Computed values

At the hybrid DFT (HSE06) level, a Hf dopant on a Mg site (Hf(Mg)) in CdMg₃Te₄ (space group P4̄3m) (ordered alloy) shows a shortest Hf–Te separation, defect charge +2 of 2.74 Å, an off-centre displacement of the Hf atom at charge +2 of 0.01 Å, a shortest Hf–Te separation, defect charge 0 of 2.82 Å, an off-centre displacement of the Hf atom at charge 0 of 0.00 Å, a shortest Hf–Te separation, defect charge -1 of 2.80 Å and an off-centre displacement of the Hf atom at charge -1 of 0.41 Å.

According to DFT (r2SCAN), an O atom (bonded to 1 Ga and 3 Zn; 2.86 Å from the defect) at an O vacancy (charge 0; the missing O was bonded to 1 Ga and 2 Zn; nearest metals Ga at 1.5 Å, Zn at 1.5 Å, Zn at 1.9 Å, Ga at 3.0 Å and Zn at 3.3 Å) in amorphous Ga-Zn oxide (Ga:Zn = 1:2) (remark: such values missed their lab check; a learned potential made the glass) has a C_Q(¹⁷O) of -2.07 MHz and a quadrupole asymmetry parameter η of 0.79.

According to HSEsol, the B–Al complex (B(Si)–Al(Si)) in hafnon (hafnium silicate) (most stable geometry for each charge state) (remark: not checked against measurements) has an algebraically smallest eigenvalue of P_ij, the elastic dipole tensor, in the 0 charge state (positive if the crystal expands) of -2.6 eV, an intermediate eigenvalue of the elastic dipole tensor in charge state 0 (positive for lattice expansion) of 8.9 eV and an elastic dipole tensor, max. principal value (q = 0, > 0 for expansion) of 10.0 eV.

According to DFT (r2SCAN), C diffusing interstitially in silver (space group Fm3̄m) (highest saddle point along the three-dimensional migration path, C with 4 Ag in its first coordination shell) has a lower vibrational energy ħω of C perpendicular to the migration path (host atoms fixed) of 26 meV and a higher vibrational energy ħω of C perpendicular to the migration path (host atoms fixed) of 86 meV.

At the r2SCAN+rVV10 level, MoTe₂ (2H polytype, P63/mmc) containing 5.4×10²⁰ N atoms per cm³ on 2.08% of its Te lattice sites (bulk layered solid, periodic dopant array in the neutral charge state, lattice constrained to that of the undoped solid (r2SCAN+rVV10)) (remark: not checked against measurements) shows an average relative lattice constant change expected on relaxing the supercell of -0.229 %, a c-axis lattice strain upon cell relaxation of -0.002 %, a linear strain transverse to c on releasing the cell constraint of -0.343 %, a fractional lattice constant change divided by dopant number density of -4.24 Å3 and a calculated band gap change due to dopant-induced lattice strain alone of 0.009 eV.

According to DD-RSH-CAM, a Pt dopant on a B site (Pt(B)) in Al₇BN₈ (space group Cm) (ordered alloy) (remark: spin-orbit coupling matters here, and is left out; less sure for a partly filled d or f shell; a charge may not be stable) has a (3+/2+) triple donor level above the valence band of 0.10 eV and a (3+/2+) triple donor level below the conduction band of 5.80 eV.

At the DFT-PBEsol level, the band of the Hf-O stretch of O bonded to Hf and three Zr (mixed with the Zr-O stretch of O bonded to Hf and three Zr; Hf-O stretch of OH bonded to Hf and two Zr; one mode per cell) at the reacting site after the step O-HfCl3* + H2O → O-HfCl2(OH)* + HCl (earlier: HfCl4 binds at O-H and loses Cl as HCl) on OH-terminated monoclinic ZrO₂(1̄11) (4.5 bridging OH nm⁻²) (1.3 nm² supercell) (remark: not checked against measurements; the product may have lower forms; less sure, as it couples to atoms that were held) shows an infrared intensity per cell for polarization perpendicular to the surface of 1.8 km/mol.

According to ωB97X-D3(BJ), the gas-phase conversion of SiF₄ to SiF₃NHC(CH₃)₃ via protonolysis by (CH₃)₃CNH₂ with release of HF has a S(TS) − S(separated reactants) at 298 K and 1 bar on the singlet spin surface of -164.0 J/(mol K) and a ZPE contribution to ΔH‡ relative to the separated reactants on the singlet surface of -4.4 kJ/mol.

According to r2SCAN+rVV10, a C atom (bonded to O and Mo, and to N of the surface; C-O 1.33 Å, C-Mo 2.22 Å, C-surface N 1.35 Å) of intact adsorbed Mo(CO)6 on pristine AlN(101̄0) (adsorbed at a surface density of 1.08 × 10¹⁴ per cm²) (remark: a bond of the surface opens) has a height z (z = 0 at the top heavy atom of the adsorbate-free surface) of 1.3 Å.

At the DD-r2SCAN level, the vacancy–Mg complex (v(O)–Mg(Al)) in rhombohedral lanthanum aluminate (space group R3̄c) (most stable geometry for each charge state) (remark: rough, as the host's stress is far from linear; not checked against measurements) shows a relaxation volume in charge state +1 with the Fermi level at the valence band maximum of 4.6 Å3, a defect relaxation volume in charge state +1 at E_F = E_CBM of 3.2 Å3, a gradient of formation energy against tensile biaxial strain, (001) plane, charge +1, p-type limit (E_F at VBM) of -84 meV/%, a rate of change of the formation energy with uniaxial-stress tensile strain along [100], q = +1, Fermi energy at the valence band edge, lowest value over orientations of -33 meV/% and a formation energy change per unit tensile strain under [100] uniaxial stress, highest value over orientations, q = +1, E_F at the valence band maximum of -11 meV/%.

At the DFT (r2SCAN) level, an O atom (bonded to 2 Ga and 1 Zn; 2.87 Å from the defect) at an O vacancy holding one H (charge -1; as H on metal; the missing O was bonded to 3 Ga; nearest metals Ga at 1.8 Å, Ga at 1.8 Å, Ga at 1.9 Å, Zn at 3.6 Å and Ga at 3.6 Å) in amorphous GaZnO_x (Ga/Zn = 5/1) (remark: such values missed their lab check; a learned potential made the glass; metals trap two of the electrons) shows a C_Q(¹⁷O) of 5.20 MHz and a quadrupole asymmetry parameter η of 0.64.

According to r2SCAN+rVV10, the reaction In-O + NH3 → In-NH2 + H-O of one molecule with one In-O bond in amorphous InGaZnO4 (at one 2.09 Å bond picked for a low transition state, with the attacked In bonded to 5 O, and the leaving O to 1 Zn and 2 In at angles of 93° and 132° to the bond, in the product) (remark: a learned potential made the glass; other bonds change too) has a q_Bader(attacked In) of 1.83 e, a Bader effective charge of the departing O atom of -1.29 e, a Bader effective charge of the N atom originating from the molecule of -1.35 e and a Bader charge on the transferred H atom of 0.62 e.

At the transition-state theory with Eckart tunneling on PW6B95-D3(BJ)//ωB97X-D3(BJ) level, the gas-phase protolysis Ru(C2H5)Cp(CO)2 + H2O2 → Ru(OOH)Cp(CO)2 + C2H6 (remark: the same calculation in ωB97M-V missed its lab check on rates) shows a common logarithm of the high-pressure limiting rate coefficient in cm³ molecule⁻¹ s⁻¹ at 100 °C of -36.5, a common logarithm of the high-pressure limiting rate coefficient in cm³ molecule⁻¹ s⁻¹ at 200 °C of -31.8, a common logarithm of the high-pressure limiting rate coefficient in cm³ molecule⁻¹ s⁻¹ at 300 °C of -28.7 and a common logarithm of the high-pressure limiting rate coefficient in cm³ molecule⁻¹ s⁻¹ at 400 °C of -26.5.

At the DFT (r2SCAN) level, a freestanding 3.08-nm-thick (001)-oriented thin film of diplatinum silicide (space group I4/mmm) (21 atomic layers thick, Si-terminated top and bottom, current in the [010] direction at 300 K, site-projected within atomic spheres) shows a ballistic conductance projected onto layer 1 from the top (Si), normalised to the total of 2.5 %, a ballistic conductance projected onto layer 2 from the top (Pt), normalised to the total of 8.0 %, a ballistic conductance projected onto layer 3 from the top (Si), normalised to the total of 0.7 %, a ballistic conductance projected onto layer 4 from the top (Pt), normalised to the total of 8.8 %, a ballistic conductance projected onto layer 5 from the top (Si), normalised to the total of 1.0 % and a ballistic conductance projected onto layer 6 from the top (Pt), normalised to the total of 8.4 %.

According to rev-vdW-DF2, N₂O* decomposition to N₂* and O* on the (111) face of iridium carrying 3.1 acetylacetonate groups per square nanometer (1.61 nm² cell, acac: acetylacetonate) (remark: this method missed its lab check on clean surfaces' barriers; the layer has a lower arrangement that the search missed; the search may have missed a lower arrangement of the layer) has a saddle-point energy with respect to the gaseous reactant of -0.87 eV.

At the HSE06 on r2SCAN+rVV10 geometries level, tetragonal (P42/nmc) Hf0.25Zr0.75O2 with Si on 6.25% of the cation sites (stress-free, one quasi-random Zr23Hf7Si2O64 cell) (remark: not checked against measurements) shows a calculated bandgap (counting any defect levels) of 5.8 eV.

According to PBE0-D3(BJ)/SMD//B3LYP-D4, the aqueous cleavage of the Si-P bond of SiF3-PH2 (a cluster model of phosphorus-doped silicon) by HF (plus 3 explicit H2O, etchant conc. 1 M, proceeding associatively) (remark: this method missed its lab check) has a Gibbs free energy change for forming the third intermediate (adduct) from the isolated reactants at 25 °C of -55.2 kJ/mol, a TS4 free energy referenced to the infinitely separated reactants (Si–P bond rupture and H transfer, 25 °C) of -36.1 kJ/mol and a ΔG of the product complex vs. separated reactants (25 °C) of -66.9 kJ/mol.

At the optB88-vdW//rev-vdW-DF2 level, RhCl(CO)₂(ads) on C₂H₅-precovered Rh(111) with a C₂H₅ areal density of 5.0 × 10^14 cm⁻² (1.01 nm² surface supercell) (remark: the same calculation in rev-vdW-DF2 missed its lab check on clean surfaces; the layer rearranges into a higher form than its reference, and a lower one may exist) shows an adsorption energy E_ads (negative = bound) of -2.25 eV and an adsorption energy difference from the bare surface (positive if weaker) of 1.29 eV.

At the ωB97X-D3(BJ) level, the product complex of the gas-phase ligand exchange Ir(CH2CHCH2)(CO)3 + SiH3N(CH3)2 → Ir(N(CH3)2)(CO)3 + SiH3CH2CHCH2 (calculated as a singlet) shows a S − ΣS(free reactants) at 298 K, 1 bar of -213.8 J/(mol K) and a Hirshfeld charge of the first reactant fragment of 0.19 e.

At the LAK on r2SCAN geometries level, an O vacancy (charge +1; the missing O was bonded to 2 Ga and 1 Zn; nearest metals Ga at 1.8 Å, Zn at 1.9 Å, Ga at 2.2 Å, Ga at 2.7 Å and Zn at 3.3 Å) in amorphous Ga-Zn oxide (Ga:Zn = 2:1) (remark: not checked against measurements; a learned potential made the glass; this form is never the stable one in HSE06) shows a standard deviation of the full EPR spectrum due to In, Ga and H hyperfine splittings of 91.1 mT, a standard deviation of the complete electron paramagnetic resonance line shape from hyperfine coupling to all indium, gallium and hydrogen nuclei but the single largest contributor of 4.9 mT and a spin participation number divided by the number of atoms in the cell (N ≈ 170) of 0.036.

According to LC-ωPBE-D3(BJ)/SMD//B3LYP-D4, the Hf-N bond-breaking reaction in wet etching of an oxidized hafnium nitride surface (modeled as the cluster HfF₃-NH₂) by aqueous HCl (explicit solvation by 3 extra waters, 1 molar etchant in preassociated form, bond from metal to entering group formed first) (remark: this method missed its lab check; includes the metal's uptake of water; the metal may hold too few waters) has a Gibbs free energy of the reactant complex relative to the separated reactants at 25 °C of -180.5 kJ/mol, a Gibbs free energy change at 25 °C from the separated reactants to transition state 1 (Hf-Cl bond-forming step) of -141.9 kJ/mol, a free energy at 25 °C of the intermediate with the bond unbroken and a new non-aqua ligand on the metal centre, relative to the isolated reactants of -180.8 kJ/mol, a ΔG‡ of the second TS (Hf–N scission with H transfer, 25 °C) measured from the separated reactants of -133.2 kJ/mol and a ΔG of the product complex vs. separated reactants (25 °C) of -193.0 kJ/mol.

At the rev-vdW-DF2 level, the reaction Ni(CH2CHCH2)(Cp)* → Ni(CH2CHCH2)* + (Cp)* on Ni/Si-terminated NiSi(111) precovered with 2.6 Si per nm² (1.16 nm² surface supercell) (remark: DFT didn't follow the whole path) shows a zero-point energy contribution to the forward activation barrier of -0.02 eV.

According to DD-PBE0 on HSE06 geometries, antisite P on the Ga sublattice (P(Ga)) in gallium phosphide (charge -1, spin 1/2, about C3v symmetry, nucleus: Ga with 4 P at 2.36 Å, 7.77 Å from the atom with the most spin, mean of 6 alike) has a Voronoi spin population of the atom of 0.006 electrons.

At the HSE06-D3(BJ)//r2SCAN+rVV10 with a ωB97M-V cluster correction level, the etch step (*N)2(*NH)Si(OH) + H2O(g) → (*N)(*NH)Si(OH)2 + *NH (H2O breaking the Si-N back bond (to *N), with a neighbouring group of the surface as the proton's relay) on β-Si₃N₄(0001) with OH and NH coverages of 6.0 and 6.0 nm⁻² (1.50 nm² supercell) (remark: r2SCAN+rVV10 missed its lab check on barriers; the saddle may be that of another motion; the surface is metastable, as it has a lower form) shows an energy barrier from the adsorbed reactants to the transition state of 2.02 eV, an E_TS (relative to separated reactants) of 1.46 eV and a back-reaction barrier of 0.73 eV.

According to LAK on r2SCAN geometries, an O atom (bonded to 2 In and 1 Zn; 1.50 Å from the defect) at interstitial H (charge +1; as a hydroxyl; nearest metals In at 2.4 Å, Zn at 2.5 Å, In at 2.6 Å, In at 2.7 Å and In at 3.0 Å) in amorphous In-Ga-Zn-O (In:Ga:Zn = 5:1:6) (remark: such values missed their lab check; a learned potential made the glass) has a C_Q(¹⁷O) of 2.19 MHz.

At the r2SCAN+rVV10 level, a polar orthorhombic Hf₀.₅Zr₀.₅O₂(111) thin film (space group Pca2_1) with rhodium (111) top and bottom electrodes shorted together (6 cation planes thick, ordered alloy, fcc Rh strained to fit the film, abrupt single-domain model, polarization counted from cubic fluorite, with 1/2 N added for each outermost cation at its top interface, polarized toward the top interface, at the interface that the polarization points away from) (remark: not checked against measurements) shows an areal density of contacts between oxygen in the film and rhodium in the electrode of 11.0 per nm², a minimum distance between O in the film and Rh in the electrode of 1.97 Å, an average O(film)–Rh(electrode) contact distance of 2.17 Å, an areal density of contacts between zirconium in the film and rhodium in the electrode of 17.7 per nm², a minimum distance between Zr in the film and Rh in the electrode of 2.91 Å and an average Zr(film)–Rh(electrode) contact distance of 3.45 Å.

According to r2SCAN+rVV10, Pr-doped monoclinic Hf₀.₅Zr₀.₅O₂ (P21/c) with Pr on 12.5% of cation sites and charge-compensating vacancies on 3.12% of O sites (stress-free, Hf₁₄Zr₁₄Pr₄O₆₂ SQS supercell, one configuration) (remark: not checked against measurements) has a shortest edge length of the pseudo-cubic unit cell of 5.181 Å, an intermediate pseudocubic lattice parameter of 5.249 Å and a pseudocubic long-axis length of 5.326 Å.

At the DFT-PBEsol level, the band of the Si-O stretch of O bonded to three La and Si (mixed with the symmetric N-C stretch of CH3 bonded to N; the higher in wavenumber of 2 such; one mode per cell) at the reacting site after the step SiMe3(NMe2) → SiMe3* + NMe2* on clean (0001) facet of hexagonal La₂O₃ (1.2 nm² supercell) (remark: the product may have lower forms) shows a mean bond distance of the stretching bonds of 1.664 Å.

According to DFT (r2SCAN), antipolar orthorhombic (Pbca) ZrO₂ doped with 12.5 cat.% Sc, charge-compensated by oxygen vacancies on 3.12% of the O sites (ε_xx = ε_yy = -2% referred to the polar phase's (111) plane, this phase's own lowest-energy orientation, one SQS realization, Zr₂₈Sc₄O₆₂) (remark: not checked against measurements) has a calculated bandgap (counting any defect levels) of 4.1 eV.

According to rev-vdW-DF2//r2SCAN+rVV10, the reaction O-H* + SiH3Cl → O-SiH3* + HCl (first ligand exchange) on a-SiO₂ at a surface coverage of 4.1 OH/nm² (1.45 nm² surface cell) (remark: r2SCAN+rVV10 missed its lab check on barriers; one patch of a glass that a learned potential made) has an E_a (from the adsorbed state) of 0.99 eV, an energy of the transition state with respect to the infinitely separated reactants of 0.44 eV, a back-reaction barrier from the surface-bound products of 0.92 eV and an overall energy barrier including desorption (largest rise from any state to a subsequent one) of 0.99 eV.

At the CCSD(T)//ωB97X-D3(BJ) level, the gas-phase conversion of Mo(OH)₃F₃ to Mo(OH)₄F₂ via protonolysis by H₂O with release of HF (remark: the same calculation in ωB97M-V missed its lab check on activation energies; its basis overbinds saddles with such heavy atoms, so the barrier is probably too low) shows a H(TS) − H(separated reactants) at 298 K on the singlet (S = 0) surface of 34.1 kJ/mol.

At the r2SCAN+rVV10 level, the etch step H2O2(g) → H2O (near the surface, with no covalent bond to it) + O (on the site's neighbour Si and a further Si), with the surface's Si-Si and As-Si parted (the first reaction of H2O2 near the Si-Si back bond of (*Si)2(*SiH)SiH; doped with As; As in place of a subsurface Si, two bonds from the site) on Si(100)-(2×1):H with one H per dimer atom (1.18 nm² supercell) (remark: not checked against measurements; a state is metallic, and so sensitive to the k-mesh) shows a binding energy of the reactant to the surface (negative if bound) of -0.34 eV.